When SnHf₃C₂Ge₂ (Pmm2) is calculated with PBEsol, the DOS near E_F (about ±0.2 eV) is 0.471 states/eV per atom.
When PdNi₃Ge₂Si₂ (Pm) is calculated with LDA, the DOS near E_F (about ±0.2 eV) is 0.268 states/eV per atom.
When V₃Ga (Pm3̄n) (in the unit cell of Nb₃Ga) is calculated with PBE, the DOS near E_F (about ±0.2 eV) is 1.568 states/eV per atom.
We ran PBEsol on TiTaCo₆ (P4/mmm) (under uniaxial strain of -3% in the [100] direction) and found that its DOS near E_F (about ±0.2 eV) is 1.123 states/eV per atom, its strain energy per atom is 7.831 meV atom⁻¹ and its uniaxial normal stress (compression negative) is -7.130 GPa.
We ran r2SCAN on tetragonal perovskite CsAgF₃ and found that its DOS near E_F (about ±0.2 eV) is 0.225 states/eV per atom.
When BaCuSnO₄ (I4mm) is calculated with r2SCAN (remark: doubtful), the DOS near E_F (about ±0.2 eV) is 0.111 states/eV per atom.
When PtAu (P4/mmm) (biaxially strained by +1% in the (110) plane) is calculated with PBEsol, the DOS near E_F (about ±0.2 eV) is 0.805 states/eV per atom, the ⟨v_F⟩ is 4.976 10⁵ m/s, the strain energy per atom is 1.249 meV atom⁻¹ and the average in-plane stress (tensile positive) is 1.147 GPa.
When Ag₂MnGeTe₄ (I4̄2m) is calculated with LDA (remark: not the ground state), the DOS near E_F (about ±0.2 eV) is 0.451 states/eV per atom, the degree of spin polarisation around E_F is 21.55 % and the largest single-site spin moment (m_max) is 3.743 μ_B.
We ran AM05 on Ta2Nb2CN3 (P-6m2) (remark: doubtful) and found that its DOS near E_F (about ±0.2 eV) is 0.381 states/eV per atom.
We ran rev-vdW-DF2 on Cu₃PSb (P6̄m2) and found that its DOS near E_F (about ±0.2 eV) is 0.602 states/eV per atom.
We ran r2SCAN on NbTi₃Si₃Ge (Pm) and found that its DOS near E_F (about ±0.2 eV) is 0.526 states/eV per atom.
When AgCuNiBi (F4̄3m) is calculated with PBE, the DOS near E_F (about ±0.2 eV) is 0.357 states/eV per atom and the ⟨v_F⟩ is 5.915 10⁵ m/s.